{"compound": "Bi1 Cl3", "space_group": "P6₃", "method": "r²SCAN+D4", "energy of formation [eV/atom]": -1.19, "measured": "Bi1 Cl3 (phase not stated): formation enthalpy -379.1 kJ/mol (298 K)"}
{"compound": "Cu1 Li1 Lu2 Se4", "space_group": "P2₁/m", "method": "r²SCAN+D4", "energy of formation [eV/atom]": -1.60}
{"compound": "α-ZrNI", "space_group": "Pmmn", "method": "rev-vdW-DF2", "energy of formation [eV/atom]": -1.51}
{"compound": "LiLaWH9", "space_group": "P-6m2", "method": "DFT (PBEsol)", "energy of formation [eV/atom]": -0.37}
{"compound": "F4 O1 Tl1 V1", "space_group": "P2₁/c", "method": "r²SCAN+rVV10", "energy of formation [eV/atom]": -2.74}
{"compound": "Cu1 Hf1 Ti1", "space_group": "I4mm", "method": "r²SCAN+rVV10", "energy of formation [eV/atom]": -0.12}
{"compound": "Al1 Ga1 Li2 Te4", "space_group": "I4̄", "method": "r2SCAN meta-GGA", "energy of formation [eV/atom]": -0.80}
{"compound": "NaCaAl4", "space_group": "F-43m", "method": "r2SCAN meta-GGA", "energy of formation [eV/atom]": -0.16}
{"compound": "Li2US3", "space_group": "C2/m", "method": "r2SCAN meta-GGA", "energy of formation [eV/atom]": -1.70}
{"compound": "As1 Li1 Tc1", "space_group": "P4/nmm", "method": "r2SCAN meta-GGA", "energy of formation [eV/atom]": -0.46}
{"compound": "Ba3ZnS4", "space_group": "Cmc21", "method": "r2SCAN meta-GGA", "energy of formation [eV/atom]": -1.92}
{"compound": "Be1 Cl4 Cu2", "space_group": "I4̄2m", "method": "r2SCAN meta-GGA", "energy of formation [eV/atom]": -1.02}
{"compound": "O6 Pt1 Sr2 Ti1", "space_group": "I4/m", "method": "r2SCAN meta-GGA", "energy of formation [eV/atom]": -2.59}
{"compound": "As4 Ir3 Nb3", "space_group": "R3m", "method": "r2SCAN meta-GGA", "energy of formation [eV/atom]": -0.42}
{"compound": "Li2TlFeF6", "space_group": "R-3", "method": "r²SCAN+U", "energy of formation [eV/atom]": -2.69}
{"compound": "B1 F1 Y1", "space_group": "Cmcm", "method": "r²SCAN+rVV10", "energy of formation [eV/atom]": -2.28}
{"compound": "Ir4 Y1 Yb1", "space_group": "F4̄3m", "method": "r2SCAN meta-GGA", "energy of formation [eV/atom]": -0.81}
{"compound": "BaCa2Bi2", "space_group": "P-3m1", "method": "r²SCANh", "energy of formation [eV/atom]": -1.19}
{"compound": "BaSrNH", "space_group": "R3m", "method": "r²SCAN+rVV10", "energy of formation [eV/atom]": -0.72}
{"compound": "O3 Si1 Zn1", "space_group": "R3̄", "method": "r²SCAN+rVV10", "energy of formation [eV/atom]": -2.45, "measured": "O3 Si1 Zn1 (phase not stated): formation enthalpy -306.95 kcal/mol, or -2.6621 eV/atom (298 K)"}
{"compound": "ordered LiIn₀.₅Ga₀.₅", "space_group": "F4̄3m", "method": "r2SCAN meta-GGA", "energy of formation [eV/atom]": -0.34}
{"compound": "Br2 Os1 Y2", "space_group": "R3̄m", "method": "rev-vdW-DF2", "energy of formation [eV/atom]": -0.96}
{"compound": "CaRhZnH", "space_group": "P-6m2", "method": "DFT (PBEsol)", "energy of formation [eV/atom]": -0.47}
{"compound": "Pd3 Si1", "space_group": "I4/mcm", "method": "r2SCAN meta-GGA", "energy of formation [eV/atom]": -0.53, "measured": "Pd3 Si1 (Pnma): formation enthalpy -253 kJ/mol, or -0.655 eV/atom (298 K)"}
{"compound": "I6 K4 Mg1", "space_group": "Im3̄m", "method": "r²SCAN+rVV10", "energy of formation [eV/atom]": -1.51}
{"compound": "WMo2Se6", "space_group": "P-6m2", "method": "r²SCAN+D4", "energy of formation [eV/atom]": -0.70}
{"compound": "Cs1 I3", "space_group": "R3̄m", "method": "DFT (PBE)", "energy of formation [eV/atom]": -0.81, "measured": "Cs1 I3 (orthorhombic, Pnma): formation enthalpy -361 kJ/mol, or -0.935 eV/atom"}
{"compound": "F6 Mg1 Ti1", "space_group": "Fm3̄m", "method": "r2SCAN meta-GGA", "energy of formation [eV/atom]": -3.76}
{"compound": "Bi2 Sr1 Te4", "space_group": "R3̄m", "method": "DFT-LDA", "energy of formation [eV/atom]": -0.62}
{"compound": "I1 In3 Te1", "space_group": "Cmcm", "method": "r²SCAN+rVV10", "energy of formation [eV/atom]": -0.25}
{"compound": "Bi1 Na1 S2", "space_group": "Fd3̄m", "method": "r2SCAN meta-GGA", "energy of formation [eV/atom]": -0.88}
{"compound": "Cs2 O7 S2", "space_group": "C2", "method": "r2SCAN meta-GGA", "energy of formation [eV/atom]": -1.79}